{"compound": "amorphous 74.4SiO2-12.8La2O3-9.3MgO-3.5K2O (mol%)", "method": "r2SCAN+rVV10", "remark": "a learned potential made the glass; this method failed its lab check; its conductivities tend to be low", "Allen-Feldman thermal conductivity at 300 K [W/(m K)]": 0.674, "thermal diffusivity at 300 K [mm²/s]": 0.349}
{"compound": "amorphous Si75H20C5 (ρ = 2.280 g/cm³)", "method": "r2SCAN+rVV10", "remark": "a learned potential made the glass; the alloy has partly unmixed; this method failed its lab check; its conductivities tend to be low", "Allen-Feldman thermal conductivity at 300 K [W/(m K)]": 0.631, "thermal diffusivity at 300 K [mm²/s]": 0.351}
{"compound": "amorphous Si0.94B0.06O0.251N1.146", "method": "r2SCAN+rVV10", "remark": "a learned potential made the glass; this method failed its lab check; its conductivities tend to be low", "Allen-Feldman thermal conductivity at 300 K [W/(m K)]": 1.36, "thermal diffusivity at 300 K [mm²/s]": 0.668}
{"compound": "amorphous As28Sb10Te38Se24", "method": "r2SCAN+rVV10", "remark": "a learned potential made the glass; this method failed its lab check; its conductivities tend to be low", "Allen-Feldman thermal conductivity at 300 K [W/(m K)]": 0.140, "thermal diffusivity at 300 K [mm²/s]": 0.111}
{"compound": "amorphous 75Ta2O5-25La2O3 (mol%)", "method": "r2SCAN+rVV10", "remark": "a learned potential made the glass; this method failed its lab check; its conductivities tend to be low", "Allen-Feldman thermal conductivity at 300 K [W/(m K)]": 0.689, "thermal diffusivity at 300 K [mm²/s]": 0.307}
{"compound": "amorphous 35.7La2O3-57.1HfO2-7.1Bi2O3 (mol%)", "method": "r2SCAN+rVV10", "remark": "a learned potential made the glass; this method failed its lab check; its conductivities tend to be low", "Allen-Feldman thermal conductivity at 300 K [W/(m K)]": 0.714, "thermal diffusivity at 300 K [mm²/s]": 0.320}
{"compound": "amorphous Ge47Se31Te22", "method": "r2SCAN+rVV10", "remark": "a learned potential made the glass; this method failed its lab check; its conductivities tend to be low", "Allen-Feldman thermal conductivity at 300 K [W/(m K)]": 0.180, "thermal diffusivity at 300 K [mm²/s]": 0.128}
{"compound": "amorphous 75TiO2-13.1Ta2O5-11.9Nb2O5 (mol%)", "method": "r2SCAN+rVV10", "remark": "a learned potential made the glass; this method failed its lab check; its conductivities tend to be low", "Allen-Feldman thermal conductivity at 300 K [W/(m K)]": 0.968, "thermal diffusivity at 300 K [mm²/s]": 0.390}
{"compound": "amorphous Sb30Ge9Se61", "method": "r2SCAN+rVV10", "remark": "a learned potential made the glass; this method failed its lab check; its conductivities tend to be low", "Allen-Feldman thermal conductivity at 300 K [W/(m K)]": 0.165, "thermal diffusivity at 300 K [mm²/s]": 0.126}
{"compound": "amorphous B55C45 (ρ = 1.719 g/cm³)", "method": "r2SCAN+rVV10", "remark": "a learned potential made the glass; this method failed its lab check; its conductivities tend to be low", "Allen-Feldman thermal conductivity at 300 K [W/(m K)]": 1.32, "thermal diffusivity at 300 K [mm²/s]": 0.742}
{"compound": "amorphous C50H50 at 2.273 g/cm³", "method": "r2SCAN+rVV10", "remark": "a learned potential made the glass; the glass is under strong stress; this method failed its lab check; its conductivities tend to be low", "Allen-Feldman thermal conductivity at 300 K [W/(m K)]": 1.38, "thermal diffusivity at 300 K [mm²/s]": 0.686}
{"compound": "amorphous Si54H34N12 at 2.168 g/cm³", "method": "r2SCAN+rVV10", "remark": "a learned potential made the glass; this method failed its lab check; its conductivities tend to be low", "Allen-Feldman thermal conductivity at 300 K [W/(m K)]": 0.590, "thermal diffusivity at 300 K [mm²/s]": 0.322}